Simulation summary

compound & space group & case & method & remark & result \\
\hline
hexagonal Co$_{3}$Ta & P6$_{3}$/mmc, hexagonal & Cu$_{Co}$ center, 1/18 substitution & DFT-LDA & doubtful: the average over energy may be far from the value at the Fermi level itself, and can even change the other way & near-Fermi-level density of states (DOS, window half-width ≈ 0.4 eV) 1.100 states/eV per atom \\
tetragonal Ru$_{2}$SrBGe$_{2}$ & P4/mmm, tetragonal & - & HSE06 hybrid DFT & - & near-Fermi-level density of states (DOS, window half-width ≈ 0.4 eV) 0.273 states/eV per atom \\
trigonal Cu$_{4}$Ba$_{3}$P$_{4}$ & P-3m1, trigonal & neutral P$_{i}$ center, 33-atom host supercell & r2SCAN meta-GGA & - & near-Fermi-level density of states (DOS, window half-width ≈ 0.4 eV) 0.279 states/eV per atom \\
HfSnTe4 & No. 156 & Bi substitutional on Te (site 3 of 4), on 1 of 16 sublattice sites & r²SCAN+D3(BJ) & - & near-Fermi-level density of states (DOS, window half-width ≈ 0.4 eV) 0.355 states/eV per atom \\
tetragonal Y$_{5}$BSe$_{4}$ & I4/m, tetragonal & In$_{Y}$ center (next to 2 B and 4 Se), 1/15 substitution & DFT (PBEsol) & - & near-Fermi-level density of states (DOS, window half-width ≈ 0.4 eV) 0.377 states/eV per atom \\
tetragonal Hf$_{3}$Si$_{2}$ & P4/mbm, tetragonal & neutral Hf$_{i}$ center, 30-atom host supercell & r2SCAN meta-GGA & - & near-Fermi-level density of states (DOS, window half-width ≈ 0.4 eV) 0.463 states/eV per atom \\
orthorhombic AgAu$_{4}$Pt & Cmc2$_{1}$, orthorhombic & - & optPBE-vdW & - & near-Fermi-level density of states (DOS, window half-width ≈ 0.4 eV) 0.349 states/eV per atom \\
Hf2AlGe4 & P-4m2 & Nb substituting for Hf, 1 in 8 & DFT (PBEsol) & - & near-Fermi-level density of states (DOS, window half-width ≈ 0.4 eV) 0.261 states/eV per atom \\
Ni2Se3S & C2/m & - & DFT-LDA & - & near-Fermi-level density of states (DOS, window half-width ≈ 0.4 eV) 0.497 states/eV per atom \\
triclinic Al$_{11}$RhCa & P-1, triclinic & - & r2SCAN meta-GGA & - & near-Fermi-level density of states (DOS, window half-width ≈ 0.4 eV) 0.347 states/eV per atom \\
tetragonal Au$_{3}$NbZr$_{4}$ & P4/mmm, tetragonal & In$_{Au}$ center (8-fold site), 1/12 substitution & r²SCAN-L & - & near-Fermi-level density of states (DOS, window half-width ≈ 0.4 eV) 1.103 states/eV per atom \\
monoclinic Zr$_{8}$C$_{4}$O$_{3}$ & C2/m, monoclinic & Ge$_{C}$ center (site 3 of 3), 1/8 substitution & r2SCAN meta-GGA & - & near-Fermi-level density of states (DOS, window half-width ≈ 0.4 eV) 0.342 states/eV per atom \\
rhombohedral Zr$_{2}$Al$_{4}$C$_{5}$ & R-3m, rhombohedral & Hg$_{Al}$ center (site 1 of 2), Hg doping level: 8.33% & r2SCAN meta-GGA & - & near-Fermi-level density of states (DOS, window half-width ≈ 0.4 eV) 0.205 states/eV per atom \\
PtSeTe & P21/m & - & r2SCAN meta-GGA & - & near-Fermi-level density of states (DOS, window half-width ≈ 0.4 eV) 0.323 states/eV per atom \\
tetragonal Cu$_{3}$RhMg$_{4}$ & P4/mmm, tetragonal & - & r²SCAN+SOC & - & near-Fermi-level density of states (DOS, window half-width ≈ 0.4 eV) 0.382 states/eV per atom \\
Ni3In & Pm-3m & W substituting for In, 1 in 8 & r2SCAN meta-GGA & - & near-Fermi-level density of states (DOS, window half-width ≈ 0.4 eV) 0.715 states/eV per atom; degree of spin polarisation around E$_{F}$ -37.98 %; total magnetic moment per cell 4.423 μ_B; maximum local spin moment 0.233 μ_B \\
tetragonal yttrium disilicide & - & Ta$_{Y}$ center, Ta doping level: 5.56% & DFT (PBEsol) & - & near-Fermi-level density of states (DOS, window half-width ≈ 0.4 eV) 0.439 states/eV per atom \\
orthorhombic Ta$_{5}$B$_{2}$Ge & Fmmm, orthorhombic & Nb$_{Ta}$ center (4-fold site), 1/20 substitution & DFT (PBEsol) & - & near-Fermi-level density of states (DOS, window half-width ≈ 0.4 eV) 0.340 states/eV per atom \\
Al2PAs & C2/m & - & MVS & - & near-Fermi-level density of states (DOS, window half-width ≈ 0.4 eV) 0.137 states/eV per atom \\
A15 AuV$_{3}$ & - & - & WC & - & near-Fermi-level density of states (DOS, window half-width ≈ 0.4 eV) 1.423 states/eV per atom \\
tetragonal Sr$_{4}$SbP$_{2}$ & I-42d, tetragonal & Ge$_{Sb}$ center, 1/4 substitution & optB88-vdW & - & near-Fermi-level density of states (DOS, window half-width ≈ 0.4 eV) 0.723 states/eV per atom \\
orthorhombic ordered V$_{7}$W$_{0.5}$Mo$_{0.5}$ & Cmmm, orthorhombic & - & DFT (PBEsol) & - & near-Fermi-level density of states (DOS, window half-width ≈ 0.4 eV) 1.429 states/eV per atom \\
W3Mo3RuIr & R3 & - & DFT-LDA & - & near-Fermi-level density of states (DOS, window half-width ≈ 0.4 eV) 1.028 states/eV per atom \\
cubic Bi$_{2}$SnHg & Fm-3m, cubic & - & r2SCAN meta-GGA & - & near-Fermi-level density of states (DOS, window half-width ≈ 0.4 eV) 0.622 states/eV per atom \\